Calculated properties

AsF$_{4}$ (P1, #1), at 4.5 GPa
functional: r²SCAN+D3(BJ)
remark: without LO-TO splitting
ω$_{max}$(Γ): 759 1/cm

manganese aluminum (Pm-3m, #221)
functional: v2-sregTM
magnetic moment per atom: 1.4 μB per atom

Au$_{2}$AgCuIn$_{2}$ (C2, #5)
functional: HSE
atomic volume: 19 Å³/atom

AgLi$_{2}$PS$_{4}$ (I-42m, #121), applied [100]–[001] shear of +2.25%
functional: M06-2X
computed E$_{g}$: 5.6 eV

MnFe$_{2}$Si (Fm-3m, #225), +1.6% equibiaxial strain in (110)
functional: PET-OMat-S (machine-learned potential)
lowest optical phonon frequency at Γ (imaginary shown as negative): 246.6 1/cm

rhombohedral ordered SnS0.25Se0.25Te0.5 (R3m), constrained to the Pb4SSeTe2 lattice
functional: HSE
computed smallest direct gap: 0.580 eV

Ca$_{4}$Pd$_{4}$MgZn (C2/m, #12)
functional: r²SCAN
lowest optical phonon frequency at Γ (imaginary shown as negative): 74.84 1/cm

V$_{4}$ZnCuC$_{2}$ (P-6m2, #187)
functional: GGA-PBEsol
resistivity ρ at 300 K: 50 μΩ cm